crystal	space group	system	functional	remark	result
tetragonal Ti4AgAl5	P4/mmm, No. 123	(110) face, 8.0 Å thin film	r2SCAN+D3(BJ)	-	density of states N(E) averaged over approximately E_F ± 0.2 eV 0.816 states/eV per atom
Pb4Cd2Te5Se	C2/m	-	DFT-PBEsol	-	average volume per atom 31 Å3/atom
hexagonal Mg3Ga	P-6m2, No. 187	(11-20) face, 7.9 Å thin film	DFT-HSE06	-	electron work function 3.6 eV
tetragonal La4CuZn	P4/mmm, No. 123	-	DFT-HSE06	-	density of states N(E) averaged over approximately E_F ± 0.4 eV 0.903 states/eV per atom
WFe3	Pm-3m	(111) surface, 6.2 Å film	DFT-r2SCAN	doubtful: it includes the strain energy of another functional's geometry	surface energy γ 2.7 J/m²
MgSc2Co	P4/mmm	-	DFT-HSE06	-	net magnetization 0.3 μB/atom
monoclinic MgHgZn4Te6	Cm, No. 8	neutral copper interstitial (Cu_i), vs. pure elements, 36 atoms/cell	DFT-HSE06	doubtful: it includes the strain energy of another functional's geometry	formation enthalpy 2.0 eV
hexagonal HfCrAlC	P-6m2, No. 187	neutral aluminum interstitial (Al_i), vs. pure elements, 32 atoms/cell	DFT-HSE06	doubtful: it includes the strain energy of another functional's geometry	formation enthalpy 1.0 eV
tetragonal InGa2Te4	I-42m, No. 121	(101) face, 10.9 Å thin film	r2SCAN+SOC	-	electron affinity (EA) 4.7 eV
In4GaPAs4	Cm	-	HLE16	-	m_e* 0.03 mₑ
hexagonal ScSH	P-6m2, No. 187	-	PET-OMAD-S (machine-learned potential)	-	ΔH_f -1.5 eV/atom
Z-phase NbCrN	-	substitutional tin on the chromium site (SnCr), site fraction 1/8	vdW-DF-cx	-	density of states N(E) averaged over approximately E_F ± 0.4 eV 0.459 states/eV per atom
trigonal Na2MoF6	P-31m, No. 162	neutral molybdenum-on-sodium antisite (MoNa), 27-site supercell	DFT-PBEsol	-	calculated largest gap near E_F 0.910 eV; calculated HOMO-LUMO gap 0.000 eV
rhombohedral Sc2GaAl2N5	R-3m, No. 166	-	r2SCAN+D3(BJ)	-	ΔH_f -1.5 eV/atom
rhombohedral Ti2CuAl4	R3m, No. 160	-	HSE12	-	calculated band gap 0.0 eV
Ta2Nb2C5	Cm	-	mBEEF	doubtful: it includes the strain energy of another functional's geometry	ΔH_f -0.1 eV/atom